{"formula": "one adsorbed Sb atom on an Ir(100) substrate", "xc": "DFT (PBEsol)", "remark": "not checked against measurements", "adsorption energy relative to the free atom (negative = bound) [eV]": -6.042}
{"formula": "one adsorbed Co atom on an Nb(100) substrate", "xc": "RPBE", "remark": "the same calculation in r2SCAN+rVV10 missed its lab check on metal adatoms", "adsorption energy relative to the free atom (negative = bound) [eV]": -4.617}
{"formula": "single Pd adatom on bare CoSi2(111), ending in a Si-Co-Si trilayer", "xc": "RPBE", "remark": "the same calculation in r2SCAN+rVV10 missed its lab check on metal adatoms", "adsorption energy relative to the free atom (negative = bound) [eV]": -4.145}